Relaxed structures from a DFT study of these cases:
- C on O's site with added H near the interface of amorphous HfO2 on amorphous InGaZn4O7
- C on O's site near the interface of amorphous HfO2 on amorphous InGaZn4O7

They can include metastable forms and reference structures, such as a clean host or a free molecule. Learned potentials proposed many of the starting structures, and made any amorphous part.

A periodic cell (CGa11Hf40In11O156Zn44, charge +2), relaxed in r2SCAN:
263
Lattice="11 0 0 0 11 0 0 0 26.5684" pbc="T T T"
O 4.397 8.56 0.208
O 10.951 7.079 0.53
O 2.96 6.438 0.695
In 1.482 2.458 0.842
O 9.746 9.462 0.821
O 6.775 8.927 0.961
Zn 0.21 10.725 1.05
Zn 7.353 7.069 1.116
O 6.199 5.5 1.295
Zn 5.908 1.762 1.449
O 1.282 4.419 1.491
Zn 2.881 8.31 1.538
O 5.178 10.951 1.514
O 1.885 9.907 1.56
In 8.018 10.476 1.558
O 10.88 1.522 2.004
Zn 4.467 5.975 1.997
Zn 3.346 0.018 2.194
O 7.839 1.425 2.204
Zn 10.192 7.895 2.166
O 2.654 1.82 2.468
O 5.423 3.203 2.599
Zn 5.553 9.12 2.569
Ga 9.321 2.337 2.736
O 8.919 4.102 2.664
Zn 6.946 4.332 2.694
O 8.449 7.23 2.776
O 4.281 7.747 2.932
Zn 1.513 5.15 3.222
O 3.489 5.365 3.616
O 0.142 6.491 3.65
O 7.079 9.963 3.592
Zn 1.001 1.797 3.698
In 3.758 3.162 3.753
O 10.261 9.157 3.908
O 4.036 10.533 4.031
In 9.068 5.683 4.115
O 1.734 3.474 4.429
Zn 8.217 8.646 4.41
Zn 5.816 0.182 4.47
O 9.955 1.859 4.485
O 7.112 4.863 4.623
O 2.214 8.342 4.582
Ga 3.621 6.99 4.655
Zn 10.128 10.928 4.697
Ga 0.427 7.95 4.761
O 1.296 0.278 5.081
O 5.066 2.014 5.065
Ga 2.764 10.011 5.185
Zn 6.393 3.338 5.47
O 8.291 7.196 5.67
O 5.052 7.354 5.794
Zn 1.036 4.661 5.86
O 10.045 4.943 5.87
Zn 9.566 3.035 6.085
O 2.381 6.06 6.149
Zn 6.549 6.119 6.096
O 8.909 10.445 6.128
O 6.005 10.791 6.483
Ga 1.222 1.344 6.615
O 0.118 7.959 6.581
Zn 4.717 1.321 6.832
O 7.779 2.407 6.774
O 0.46 2.97 6.896
O 5.383 4.445 6.882
Zn 5.312 8.931 6.893
O 3.274 9.501 6.928
Ga 7.686 0.493 6.996
In 9.475 6.577 7.323
Zn 10.182 9.582 7.336
O 2.881 1.157 7.407
Zn 3.728 5.277 7.353
Zn 1.953 7.656 7.53
O 0.207 0.25 7.724
O 7.612 5.579 7.977
In 6.639 3.658 8.428
Ga 2.636 10.509 8.491
O 5.255 2.031 8.595
Zn 0.704 3.958 8.626
O 3.47 6.841 8.618
O 10.825 5.685 8.684
O 6.167 8.356 8.688
O 9.365 8.444 8.734
O 7.682 0.249 8.817
O 2.651 4.149 8.85
O 1.547 9.066 8.959
Zn 3.323 2.367 9.228
Ga 0.256 1.023 9.407
Zn 4.319 8.353 9.527
Zn 5.784 0.486 9.628
O 10.717 2.712 9.731
In 6.764 6.484 9.677
O 4.179 10.304 9.662
O 2.041 0.824 9.844
In 7.724 9.364 9.917
O 5.402 4.914 10.147
In 3.345 5.584 10.319
In 10.895 9.035 10.252
O 10.122 0.052 10.425
O 7.436 3.122 10.417
Ga 10.386 5.98 10.425
Zn 8.291 1.33 10.522
O 8.556 6.136 10.785
O 3.967 2.169 11.132
O 0.521 7.241 11.121
O 6.889 10.994 11.215
Zn 5.617 3.224 11.312
O 3.729 7.557 11.286
O 6.603 7.82 11.334
O 9.109 9.029 11.502
In 3.364 0.067 11.57
Zn 8.482 4.359 11.614
Zn 10.788 2.723 11.659
O 10.544 4.642 11.71
O 2.606 4.901 12.114
Zn 2.042 8.124 12.091
O 1.566 10.019 12.118
O 9.172 1.729 12.352
Zn 2.651 2.959 12.374
Zn 9.638 10.76 12.365
Zn 8.294 7.571 12.492
Ga 5.148 7.941 12.467
O 4.76 9.758 12.753
O 0.971 2.132 13.019
Zn 0.326 5.727 13.143
Zn 6.561 10.533 13.097
O 5.578 3.175 13.298
O 8.191 4.295 13.549
O 3.435 0.93 13.587
O 5.163 6.468 13.65
O 9.597 6.776 13.704
Zn 1.344 0.142 13.781
Zn 3.312 5.502 13.81
O 1.564 7.246 13.759
Ga 8.504 2.513 13.938
Zn 6.312 4.858 13.944
O 7.125 8.629 13.982
O 9.886 9.943 14.071
Zn 10.828 8.245 14.181
O 2.807 3.449 14.407
C 7.396 0.923 14.477
Hf 4.447 2.376 14.721
Zn 3.978 10.339 14.683
O 10.892 4.704 14.795
Hf 0.783 2.89 15.002
O 4.277 8.458 15.134
O 2.051 9.821 15.148
O 9.759 2.297 15.321
Hf 9.13 5.603 15.446
O 6.953 5.812 15.543
Hf 6.022 7.634 15.543
Hf 8.447 9.544 15.48
O 0.912 0.971 15.569
O 7.679 0.691 15.708
O 2.969 5.879 15.687
Hf 2.403 7.826 15.674
O 4.888 0.751 15.949
O 4.948 3.817 16.09
O 8.703 7.643 16.058
O 0.434 8.013 16.112
O 8.201 3.964 16.363
O 6.59 9.39 16.519
O 1.688 3.316 16.819
O 9.818 9.901 16.827
Hf 1.006 10.467 16.922
Hf 8.898 2.202 17.233
Hf 3.253 4.553 17.172
O 5.228 6.75 17.249
Hf 6.526 4.728 17.433
O 9.925 5.836 17.372
Hf 5.896 0.038 17.542
O 2.627 8.696 17.519
Hf 10.178 7.828 17.65
O 2.073 0.694 18.038
O 10.44 0.911 18.047
O 7.276 2.949 18.315
O 10.183 3.364 18.284
O 7.738 0.454 18.379
O 2.799 6.083 18.405
Hf 0.973 2.249 18.541
O 4.827 4.246 18.542
Hf 4.05 7.72 18.57
O 0.218 9.406 18.706
O 4.872 9.776 18.702
O 7.581 5.832 18.786
O 8.625 8.574 18.783
O 5.188 1.43 19.103
O 2.313 3.729 19.259
Hf 9.411 5.021 19.285
Hf 9.428 10.488 19.343
O 0.368 6.941 19.402
O 5.606 7.419 19.911
Hf 4.183 3.209 20.138
Hf 7.194 1.97 20.189
Hf 1.783 5.563 20.187
Hf 7.641 7.675 20.285
Hf 1.096 8.727 20.385
O 2.446 10.252 20.419
Hf 4.382 10.896 20.367
O 9.001 1.105 20.532
O 0.66 1.948 20.531
O 8.536 3.633 20.501
O 2.9 7.539 20.491
O 10.913 4.64 20.725
O 8.981 6.387 20.941
O 10.934 10.332 21.014
O 3.399 1.548 21.114
O 5.913 3.311 21.119
O 8.503 9.447 21.088
O 6.256 0.37 21.192
O 3.58 4.934 21.198
Hf 9.99 2.635 21.563
Hf 1.617 0.614 21.795
Hf 4.754 7.396 21.755
O 4.655 9.474 21.845
O 10.98 7.96 22.057
O 6.728 8.075 22.188
O 1.426 5.938 22.3
Hf 10.201 5.861 22.512
O 5.85 5.863 22.612
O 7.909 2.413 22.654
Hf 9.849 9.781 22.737
Hf 6.442 10.121 22.773
O 10.853 1.116 22.889
O 1.778 9.658 22.918
O 1.809 3.29 22.986
Hf 6.632 4.009 22.954
O 10.325 3.877 23.167
Hf 3.034 4.702 23.192
O 3.548 7.174 23.358
O 8.307 5.429 23.463
Hf 1.52 7.687 23.498
O 8.257 10.8 23.474
O 4.687 3.477 23.631
O 2.353 0.984 23.739
O 8.87 8.177 23.73
O 5.729 0.575 24.117
Hf 7.122 7.061 24.086
Hf 0.597 2.426 24.448
O 10.956 6.654 24.469
O 5.965 8.826 24.518
Hf 7.818 1.434 24.64
O 10.86 9.559 24.606
Hf 4.086 1.874 24.845
O 7.233 3.501 24.943
Zn 9.191 4.063 24.906
O 2.464 5.643 24.91
Hf 1.88 10.402 24.947
O 9.598 2.012 25.077
O 5.6 6.063 25.232
O 2.204 8.398 25.278
Hf 3.921 7.125 25.516
O 2.437 2.853 25.595
Hf 9.865 8.073 25.623
O 0.025 4.038 25.725
O 3.7 10.986 25.708
O 8.178 7.023 25.898
O 0.855 0.808 26.023
Hf 5.549 10.106 26.122
O 7.307 0.265 26.238
Zn 5.948 4.357 26.241
O 5.172 2.541 26.351
Hf 1.101 5.589 26.443

A periodic cell (CGa11Hf40In11O156Zn44, charge +2), relaxed in r2SCAN:
263
Lattice="11 0 0 0 11 0 0 0 26.5684" pbc="T T T"
O 4.391 8.609 0.175
O 10.965 7.116 0.537
O 2.981 6.458 0.645
O 9.731 9.493 0.829
In 1.466 2.501 0.86
O 6.773 8.957 0.923
Zn 0.178 10.773 1.042
Zn 7.354 7.1 1.106
O 6.193 5.544 1.295
Zn 5.907 1.795 1.438
O 1.304 4.468 1.488
Zn 2.867 8.346 1.481
O 1.88 9.954 1.46
O 5.175 10.98 1.529
In 7.999 10.499 1.567
O 10.858 1.555 2.007
Zn 4.442 5.987 1.975
Zn 3.329 0.043 2.174
Zn 10.178 7.917 2.171
O 7.806 1.439 2.256
O 2.62 1.838 2.484
O 5.365 3.26 2.538
Zn 5.549 9.12 2.526
O 8.898 4.116 2.658
Zn 6.92 4.351 2.684
Ga 9.3 2.353 2.756
O 8.434 7.251 2.772
O 4.247 7.78 2.88
Zn 1.468 5.165 3.239
O 3.45 5.406 3.611
O 0.108 6.503 3.643
O 7.056 9.958 3.574
Zn 0.978 1.821 3.724
In 3.728 3.203 3.737
O 10.251 9.168 3.905
O 3.988 10.56 4.025
In 9.047 5.694 4.11
Zn 5.787 0.225 4.383
O 1.712 3.508 4.444
Zn 8.206 8.665 4.429
O 9.947 1.867 4.495
O 7.091 4.87 4.605
Ga 3.611 7.033 4.603
O 2.183 8.344 4.554
Zn 10.117 10.932 4.715
Ga 0.398 7.948 4.764
O 5.034 2.057 5.021
O 1.259 0.285 5.102
Ga 2.724 10.014 5.177
Zn 6.368 3.36 5.476
O 8.274 7.187 5.666
O 5.042 7.375 5.711
Zn 1.045 4.665 5.919
O 10.049 4.949 5.86
Zn 9.556 3.053 6.091
Zn 6.528 6.139 6.073
O 8.887 10.406 6.122
O 2.368 6.084 6.248
O 5.992 10.84 6.388
O 0.089 7.932 6.575
Ga 1.173 1.331 6.656
O 7.766 2.415 6.737
Zn 5.355 8.983 6.718
Zn 4.654 1.306 6.757
Ga 7.669 0.503 6.949
O 0.437 2.971 6.927
O 5.383 4.514 6.878
O 3.253 9.462 6.901
In 9.475 6.556 7.315
Zn 10.185 9.552 7.349
O 2.843 1.11 7.421
Zn 3.713 5.277 7.422
Zn 1.975 7.64 7.561
O 0.121 0.256 7.737
O 7.659 5.508 7.981
O 6.343 8.335 8.334
In 6.618 3.632 8.412
O 5.223 2.039 8.481
Ga 2.62 10.431 8.479
Zn 0.638 3.902 8.704
O 7.663 0.282 8.771
O 2.609 4.114 8.809
O 10.707 5.604 8.756
O 3.507 6.856 8.813
O 9.394 8.404 8.76
O 1.46 9.034 8.916
Zn 3.286 2.33 9.195
Zn 4.603 8.346 9.38
Ga 0.204 0.928 9.457
Zn 5.68 0.572 9.619
In 6.731 6.444 9.583
O 4.17 10.229 9.604
In 7.694 9.365 9.735
O 10.677 2.615 9.805
O 1.998 0.734 9.852
O 5.377 4.858 10.077
In 10.878 8.98 10.33
O 7.401 3.097 10.413
In 3.31 5.437 10.387
Zn 8.295 1.346 10.49
Ga 10.229 5.935 10.474
O 10.045 10.938 10.453
O 6.017 7.984 10.829
O 8.38 6.147 10.908
O 4.045 2.011 11.012
O 6.821 0.071 11.114
O 0.381 7.174 11.194
Zn 5.572 3.236 11.327
O 8.803 8.948 11.514
In 3.274 10.944 11.523
Zn 10.784 2.659 11.742
Zn 8.358 4.287 11.684
O 10.373 4.561 11.726
O 2.333 4.479 11.951
O 1.504 9.829 12.036
O 3.576 6.838 12.05
Zn 1.97 7.964 12.198
O 9.101 1.638 12.418
Zn 2.728 2.633 12.433
Ga 5.072 7.798 12.431
Zn 9.377 10.641 12.366
Zn 8.19 7.441 12.576
O 4.577 9.579 12.617
Zn 6.408 10.269 12.719
O 0.94 1.87 13.039
O 5.325 3.556 13.229
Zn 0.129 5.616 13.185
O 3.719 0.91 13.454
O 6.348 6.935 13.457
O 8.211 4.234 13.628
Zn 2.928 5.273 13.61
O 9.539 6.727 13.793
O 1.451 7.046 13.825
Zn 0.955 10.866 13.791
Ga 8.552 2.441 14.038
Zn 6.385 4.962 13.967
O 10.074 9.96 14.034
O 7.256 9.371 14.108
O 2.78 3.301 14.438
Zn 10.786 8.14 14.375
Zn 3.912 10.266 14.616
Hf 4.594 2.291 14.729
O 10.818 4.543 14.84
C 6.929 1.668 14.9
Hf 0.828 2.743 15.002
O 4.426 8.353 15.004
O 2.018 9.624 15.009
O 9.785 2.08 15.438
Hf 9.154 5.564 15.541
O 3.197 5.79 15.464
O 1.132 0.878 15.605
Hf 2.485 7.693 15.623
Hf 6.276 7.814 15.553
Hf 8.614 9.785 15.61
O 6.999 5.868 15.652
O 4.641 0.632 16.04
O 7.304 1.052 15.976
O 8.661 7.848 15.977
O 5.009 3.73 16.15
O 0.538 7.57 16.186
O 8.191 3.932 16.399
O 6.748 9.556 16.652
O 10.269 9.803 16.671
O 1.652 3.352 16.807
Hf 1.29 10.441 16.997
Hf 3.272 4.55 17.064
O 5.31 6.934 17.194
Hf 8.916 2.215 17.363
O 2.713 8.824 17.384
Hf 5.883 0.172 17.54
Hf 6.513 4.829 17.452
O 9.759 5.917 17.491
Hf 10.323 7.859 17.735
O 2.196 0.783 18.131
O 10.478 0.943 18.088
O 2.807 6.185 18.196
O 10.199 3.399 18.397
O 7.82 0.64 18.451
Hf 1.018 2.304 18.524
O 4.816 4.381 18.513
Hf 4.102 7.818 18.518
O 7.546 3.313 18.641
O 4.86 9.871 18.7
O 7.466 6.005 18.814
O 8.727 8.744 18.756
O 0.319 9.513 18.785
O 5.27 1.56 19.126
O 2.343 3.818 19.19
Hf 9.11 4.898 19.335
O 0.495 7.1 19.399
Hf 9.524 10.602 19.468
O 5.624 7.565 19.886
Hf 4.205 3.276 20.091
Hf 1.801 5.642 20.091
Hf 7.668 7.805 20.222
Hf 7.241 2.064 20.423
O 2.958 7.586 20.417
Hf 4.428 10.969 20.372
O 0.822 2.015 20.526
Hf 1.152 8.799 20.474
O 2.5 10.314 20.465
O 9.114 1.279 20.619
O 10.904 4.724 20.651
O 9 6.482 20.833
O 8.531 3.771 20.944
O 3.472 1.621 21.141
O 5.889 3.483 21.094
O 3.555 4.992 21.149
O 8.544 9.554 21.109
O 10.973 10.423 21.081
O 6.302 0.38 21.185
Hf 10.232 2.751 21.545
Hf 4.767 7.487 21.732
Hf 1.702 0.67 21.84
O 4.671 9.556 21.867
O 10.95 8.021 22.089
O 1.418 6.012 22.231
O 6.765 8.137 22.153
Hf 10.191 5.918 22.424
O 5.801 5.956 22.614
O 7.536 2.299 22.698
Hf 9.862 9.853 22.799
Hf 6.471 10.158 22.801
O 10.919 1.234 22.883
Hf 6.649 4.112 22.942
O 1.778 9.689 22.933
O 1.81 3.335 22.985
Hf 3.04 4.766 23.136
O 10.343 3.962 23.183
O 3.536 7.251 23.324
O 8.305 5.533 23.383
Hf 1.501 7.707 23.525
O 8.271 10.867 23.519
O 4.686 3.556 23.638
O 2.393 1.017 23.77
O 8.846 8.28 23.771
Hf 7.125 7.119 24.078
O 5.697 0.549 24.172
Hf 0.603 2.485 24.48
O 10.929 6.692 24.467
O 5.949 8.852 24.504
O 10.867 9.615 24.646
Hf 7.761 1.518 24.658
Hf 4.09 1.942 24.846
O 2.435 5.721 24.846
O 7.295 3.636 24.939
Zn 9.218 4.148 24.915
O 9.578 2.073 25.015
Hf 1.894 10.443 24.994
O 5.611 6.112 25.223
O 2.196 8.434 25.292
Hf 3.938 7.177 25.476
O 2.455 2.91 25.625
Hf 9.859 8.107 25.637
O 3.685 0.066 25.768
O 0.027 4.077 25.75
O 8.189 7.024 25.891
O 0.837 0.874 26.018
Hf 5.541 10.168 26.106
Zn 5.98 4.42 26.236
O 7.292 0.327 26.265
O 5.262 2.574 26.305
Hf 1.119 5.638 26.434

A periodic cell (CGa11Hf40In11O156Zn44, charge +2), relaxed in r2SCAN:
263
Lattice="11 0 0 0 11 0 0 0 26.5684" pbc="T T T"
O 4.39 8.614 0.108
O 10.944 7.12 0.546
O 2.956 6.464 0.65
In 1.489 2.511 0.856
O 6.764 8.97 0.916
O 9.714 9.496 0.882
Zn 7.34 7.114 1.124
Zn 0.141 10.796 1.064
O 6.181 5.55 1.318
Zn 2.869 8.367 1.434
O 1.884 9.98 1.366
Zn 5.89 1.798 1.456
O 1.284 4.472 1.479
O 5.174 10.979 1.523
In 7.982 10.508 1.59
O 10.864 1.57 2.026
Zn 4.422 5.991 1.966
Zn 3.325 0.049 2.148
Zn 10.165 7.915 2.187
O 7.794 1.442 2.298
O 2.63 1.845 2.484
Zn 5.542 9.138 2.514
O 5.385 3.257 2.585
O 8.901 4.116 2.67
Zn 6.928 4.361 2.7
Ga 9.298 2.352 2.772
O 8.422 7.247 2.792
O 4.239 7.795 2.85
Zn 1.467 5.157 3.235
O 3.448 5.413 3.613
O 7.052 9.945 3.586
Zn 0.983 1.826 3.726
O 0.11 6.488 3.654
In 3.734 3.201 3.757
O 10.273 9.151 3.91
O 3.984 10.55 4.002
In 9.051 5.689 4.122
Zn 5.782 0.216 4.384
O 9.955 1.854 4.509
O 1.72 3.508 4.451
Zn 8.212 8.664 4.451
O 7.1 4.857 4.629
Ga 3.64 7.05 4.571
O 2.196 8.329 4.565
Zn 10.148 10.918 4.707
Ga 0.411 7.928 4.774
O 5.033 2.035 5.038
O 1.275 0.276 5.096
Ga 2.739 10.006 5.174
Zn 6.377 3.335 5.472
O 8.278 7.174 5.681
O 5.053 7.356 5.707
Zn 1.047 4.652 5.935
O 10.053 4.927 5.865
Zn 9.564 3.034 6.1
Zn 6.534 6.115 6.094
O 8.912 10.365 6.1
O 2.361 6.056 6.297
O 6.007 10.811 6.387
O 0.103 7.908 6.583
Ga 1.194 1.31 6.657
O 7.773 2.385 6.737
Zn 5.378 8.95 6.745
Zn 4.686 1.282 6.778
Ga 7.696 0.467 6.92
O 0.451 2.945 6.939
O 5.38 4.47 6.891
O 3.277 9.447 6.893
In 9.48 6.528 7.317
O 2.868 1.094 7.413
Zn 3.727 5.261 7.433
Zn 10.195 9.525 7.356
Zn 2.006 7.63 7.557
O 0.157 0.218 7.737
O 7.656 5.477 7.999
In 6.625 3.596 8.42
O 6.374 8.3 8.35
O 5.257 1.976 8.528
Ga 2.669 10.412 8.475
O 7.733 0.218 8.732
Zn 0.649 3.848 8.72
O 10.664 5.516 8.753
O 3.552 6.859 8.831
O 9.44 8.345 8.765
O 2.618 4.088 8.867
O 1.508 9.012 8.922
Zn 3.341 2.307 9.201
Zn 4.667 8.334 9.442
Ga 0.256 0.878 9.46
Zn 5.828 0.463 9.574
In 6.742 6.396 9.622
O 4.235 10.229 9.582
O 2.057 0.734 9.844
O 10.67 2.551 9.82
In 7.752 9.277 9.783
O 5.378 4.809 10.056
In 10.942 8.895 10.341
Zn 8.368 1.313 10.416
O 7.414 3.032 10.438
In 3.332 5.454 10.388
O 10.093 10.883 10.44
Ga 10.176 5.863 10.457
O 6.083 7.94 10.866
O 8.379 6.067 10.956
O 4.064 2.032 11.074
O 0.498 7.019 11.119
O 7.01 10.927 11.085
Zn 5.608 3.266 11.362
O 8.984 8.797 11.507
In 3.373 10.977 11.506
Zn 8.352 4.226 11.738
Zn 10.814 2.594 11.76
O 10.382 4.506 11.767
O 1.627 9.781 11.94
O 2.283 4.579 12.009
O 3.712 6.812 12.086
Zn 2.143 7.969 12.148
Zn 9.327 10.586 12.278
Zn 2.742 2.67 12.369
O 9.181 1.585 12.516
Ga 5.189 7.844 12.546
O 4.753 9.66 12.51
Zn 0.647 5.631 12.733
Zn 8.223 7.443 12.7
Zn 6.507 10.626 12.902
O 1.058 1.765 12.97
O 5.127 3.78 13.183
O 6.416 6.803 13.47
O 3.748 0.859 13.596
O 8.034 4.001 13.635
Zn 3.48 5.134 13.563
O 1.43 7.113 13.744
Zn 1.028 10.819 13.659
O 9.583 6.576 13.909
O 10.196 9.899 13.897
Ga 8.93 2.464 14.143
Zn 6.339 4.907 14.144
O 7.411 9.127 14.058
O 2.866 3.271 14.322
Zn 10.777 8.047 14.338
Zn 3.956 10.097 14.38
C 6.383 0.808 14.522
O 10.426 3.654 14.707
O 4.478 8.21 14.722
Hf 4.624 2.296 14.86
O 2.08 9.678 14.911
Hf 1.127 2.641 15.006
Hf 8.755 10.137 15.339
Hf 9.196 5.232 15.381
O 3.099 5.751 15.415
O 9.059 1.273 15.54
Hf 2.535 7.687 15.478
Hf 6.477 7.78 15.522
O 6.804 0.238 15.591
O 0.942 0.847 15.608
O 7.269 5.857 15.678
O 5.128 3.941 16.01
O 0.616 7.736 16.166
O 8.402 8.281 16.233
O 8.155 3.68 16.309
O 4.5 1.08 16.417
O 10.272 9.867 16.594
O 1.803 3.378 16.781
O 5.793 9.17 16.926
Hf 1.313 10.317 16.935
O 5.354 6.601 17.039
O 9.785 5.925 17.145
Hf 3.378 4.718 17.157
O 2.857 8.824 17.214
Hf 8.81 2.127 17.486
Hf 6.613 4.741 17.457
Hf 10.124 7.943 17.511
Hf 5.733 0.138 17.645
O 2.063 0.725 18.095
O 7.75 0.379 18.181
O 10.39 0.949 18.207
Hf 4.466 7.989 18.182
O 10.216 3.465 18.253
O 2.954 6.309 18.309
Hf 0.985 2.308 18.516
O 7.297 3.017 18.513
O 4.879 4.285 18.504
O 0.348 9.368 18.675
O 7.671 5.93 18.79
O 8.761 8.701 18.908
O 4.728 9.965 18.961
O 2.329 3.872 19.186
O 0.194 6.781 19.243
O 5.231 1.55 19.296
Hf 9.546 5.178 19.265
Hf 9.447 10.593 19.472
O 5.599 7.503 19.831
Hf 4.156 3.301 20.118
Hf 1.796 5.71 20.111
Hf 7.655 7.728 20.285
Hf 1.11 8.867 20.444
O 8.961 1.264 20.516
O 0.686 2.038 20.505
Hf 7.146 2.173 20.461
Hf 4.391 0.028 20.591
O 8.61 3.816 20.567
O 2.718 7.595 20.647
O 2.417 10.382 20.599
O 10.967 4.684 20.755
O 8.998 6.482 20.967
O 10.86 10.423 21.023
O 3.372 1.718 21.204
O 5.835 3.559 21.164
O 3.52 5.008 21.208
O 8.356 9.598 21.225
O 6.262 0.5 21.356
Hf 10.057 2.79 21.526
Hf 4.692 7.43 21.694
Hf 1.597 0.786 21.886
O 4.719 9.5 21.908
O 10.964 8.02 22.04
O 6.725 8.026 22.147
O 1.379 5.948 22.327
Hf 10.181 5.92 22.526
O 7.745 2.518 22.625
O 5.742 5.942 22.642
Hf 6.637 10.055 22.712
O 10.799 1.19 22.902
O 1.689 3.207 22.916
Hf 9.921 9.887 22.852
Hf 6.528 4.138 23.039
O 1.573 9.753 23
O 10.267 3.949 23.194
Hf 2.892 4.653 23.156
O 3.561 7.331 23.37
O 8.258 5.508 23.477
Hf 1.531 7.723 23.468
O 8.31 10.923 23.533
O 4.598 3.527 23.657
O 2.352 0.995 23.815
O 8.844 8.296 23.761
Hf 7.107 7.124 24.114
O 5.726 0.622 24.199
Hf 0.5 2.47 24.505
O 10.932 6.746 24.459
O 6.076 8.922 24.495
Hf 7.728 1.505 24.661
O 2.423 5.697 24.842
O 10.765 9.715 24.759
Hf 4.063 1.904 24.869
Zn 9.129 4.15 24.929
O 7.186 3.58 24.988
O 9.526 2.102 25.094
Hf 1.839 10.439 25.054
O 5.601 6.112 25.243
O 2.127 8.414 25.288
Hf 3.902 7.15 25.471
O 2.383 2.944 25.571
O 10.969 4.125 25.726
Hf 9.847 8.129 25.657
O 3.674 0.049 25.772
O 8.179 7.047 25.914
O 0.803 0.908 26.055
Hf 5.557 10.187 26.071
O 7.293 0.371 26.298
Zn 5.909 4.406 26.291
O 5.117 2.604 26.388
Hf 1.087 5.643 26.424
